DFT results

Li5Br4F [R-3m, No. 166]; LAK; directionally averaged hole effective mass (harmonic mean) 1.156 m_0